TiAl (space group P4/mmm), H(i) migration, tunneling neglected, fastest direction, which lies in the (001) plane, at 1 bar H2, assuming a dilute solution and no compound formation; PBEsol + harmonic transition-state theory on rescaled r²SCAN geometries and vibrations (remark: not checked against measurements; run without spin, though r2SCAN would give the crystal moments; beyond the dilute limit, so only a formal value); log10 P (permeability in atoms/m/s, T = 100 °C) 14.7; log10 P (permeability in atoms/m/s, T = 400 °C) 16.7
initially bare β-Si3N4(10-10), after replacing 2 N by 3 O at 6.0 places per nm², 1.32 nm² cell; r²SCAN+rVV10 (remark: from a provisional projection; the slab may be too thin); mean ICOHP per O–Si bond for added O coordinated to 2 Si and lying more than 0.6 Å below at least one of them -8.93 eV; mean ICOBI per O–Si bond for added O coordinated to 2 Si and lying more than 0.6 Å below at least one of them 0.74
amorphous oxide with a metal composition of In:Ga:Zn = 2:1:1, In atom (bonded to 6 O at 2.14 to 2.40 Å), pristine structure from quench run 1; HSE06 on r²SCAN geometries (remark: such values missed their lab check, which had only other elements; a learned potential made the glass); quadrupole coupling constant C_Q of ¹¹⁵In -209 MHz
polar orthorhombic (Pca21) Hf0.5Zr0.5O2 with S on 6.25% of the anion sites, stress-free, one quasi-random Hf16Zr16O60S4 cell, single domain, axis 1 the long one and 3 along the polarization as counted from fluorite; r2SCAN (remark: not checked against measurements); stiffness tensor element c11 367 GPa; stiffness tensor element c22 355 GPa; stiffness tensor element c33 318 GPa; stiffness tensor element c23 123 GPa; stiffness tensor element c13 106 GPa; stiffness tensor element c12 149 GPa
phosphosilicate glass with one P to eight Si (modelled as Si32P4O74), reaction P-O + NH3 → P-NH2 + H-O of one molecule with one P-O bond, at one 1.59 Å bond picked for a low transition state, with the attacked P bonded to 4 O, and the leaving O to 2 P at an angle of 132° to the bond, at the transition state; r²SCAN+rVV10 (remark: the glass is a bond-switching model; the highest of 2 saddles; a higher saddle may lie on the way); net Bader charge of the phosphorus atom under attack 3.62 e; atoms-in-molecules (AIM) net charge of the leaving oxygen -1.47 e; partial charge (Bader) on the molecule's N -1.41 e; AIM charge on the hydrogen atom being transferred 0.52 e
gaseous Ge(OEt)3, name: triethoxogermanium; B2GP-PLYP-D3(BJ)//ωB97X-D3(BJ) (remark: not checked against measurements); first vertical ionization energy 7.91 eV; adiabatic ionization potential 6.64 eV; EA (vertical) 1.52 eV; adiabatic electron affinity 2.55 eV; vertical detachment energy of the anion 3.39 eV
Si, F–As complex (F(i)–As(Si)), charge +1, spin 1/2, about Cs symmetry, nucleus: As with 4 Si at 2.39 to 2.42 Å, part of the defect, 2.4 Å from the atom with the most spin; PBEsol on HSE06 geometries (remark: this charge is never the stable one; probably depends on the cell's size; the isotropic part lacks core polarization; in a test radical the isotropic part was over 25% off the all-electron value); ⁷⁵As isotropic hfcc 394 MHz; ⁷⁵As anisotropic HFCC (A∥ − A_iso)/2 5.02 MHz
reaction Ni(tmeda)Cl2* + SiH3* → Ni(tmeda)Cl* + SiH3Cl* on Ni/Si-terminated NiSi(111), tmeda: tetramethylethylenediamine; optB88-vdW//rev-vdW-DF2 (remark: this method puts whole depositions too far uphill); reaction energy E_rxn, non-interacting separate adsorbates -0.64 eV
the gas-phase reaction SbH2(NHtBu) → SbH2(NH2) + Me2C=CH2; CCSD(T)//PBE0-D3(BJ) (remark: not checked against measurements); 298 K reaction enthalpy 67.0 kJ/mol
neutral Sc atom interacting with a neutral In atom in vacuum, unrestricted formalism, lowest electronic state obtained; scalar-relativistic r²SCAN; net unpaired electron count at an internuclear distance of 0.3 Å 0.00; net unpaired electron count at an internuclear distance of 0.35 Å 2; net unpaired electron count at an internuclear distance of 0.4 Å 2; net unpaired electron count at an internuclear distance of 0.45 Å 2; net unpaired electron count at an internuclear distance of 0.5 Å 2; net unpaired electron count at an internuclear distance of 0.6 Å 4
a-InGaZnO4 cooled at a rate of 3 × 10¹² K/s, O atom (neighbours Zn at 1.96 Å (which has 4 O), In at 2.04 Å (6 O), In at 2.09 Å (6 O); 2.54 Å from the defect) at interstitial H (charge -1; as H on metal; nearest metals Ga at 1.7 Å, Zn at 1.8 Å, Ga at 2.5 Å, In at 2.9 Å and In at 3.2 Å); r2SCAN (remark: such values missed their lab check; a learned potential made the glass; usually not the lowest form at this charge); ¹⁷O quadrupolar coupling constant C_Q 4.41 MHz; electric-field-gradient (EFG) asymmetry η 0.31
SiO2(101) surface (α-cristobalite) bearing 4.9 OH/nm² as single silanols, reaction O-MoOCl3* + H → O-MoOCl2* + HCl (ligand's removal by a hydrogen atom; following O-H* + MoOCl4 → O-MoOCl3* + HCl; the grafted Mo is bonded to one O of the surface), in-plane supercell area 1.63 nm²; rev-vdW-DF2//r²SCAN+rVV10 (remark: not checked against measurements); reaction energy from separated reactants to separated products -2.05 eV
amorphous In2O3 containing an F_i defect, site of a twofold-coordinated fluoride anion at charge -1, F–In distances of 2.15 and 2.19 Å, Fermi energy at the conduction band edge, with respect to ½F2; HISS (remark: a learned potential made the glass; not checked against measurements; one site in one model); formation energy of the defect in the -1 charge state -3.06 eV
N at the (11-21)[1-100] symmetric tilt grain boundary in hcp Ru, one solute atom per 0.84 nm²; RPBE (remark: the same calculation in r2SCAN missed its lab check); ΔE_seg for the lowest-energy segregation site, bulk Ru interstitial reference (negative = attractive) -0.52 eV
Nb4N3 (space group I4/mmm), Co at the Nb position, energetically preferred site among the inequivalent ones; r2SCAN (remark: not checked against measurements); solution energy of Co relative to bulk Co and bulk Nb 2.13 eV
polar o-Hf0.5Zr0.5O2 with 3.12% of the cations replaced by Ba and 1.56% of the O sites left vacant as compensation, single-domain (001) epitaxial film at -3% in-plane biaxial strain, single Zr16Hf15BaO63 SQS, 1 ∥ long axis, 3 ∥ polarization defined relative to the fluorite phase; r²SCAN+rVV10; clamped-ion elastic stiffness C33 443 GPa